Computed values

Compound, Space group, System, Theory, Result
Li3SeH, Pm-3m, -, DD-RSH-CAM, computed Eg^dir 5.597 eV
YVSe4, I41/a, -, HSE06, me* 1.30 m_0
Rb2K2Zn2SiGe, No. 8, "Cm-ordered, unlike-pair fraction 67%", r²SCAN, me* 0.86 m_0
GaBiSe2, No. 166, lattice parameters set to GaBiTe2 values, rSCAN, computed Eg^dir 0.286 eV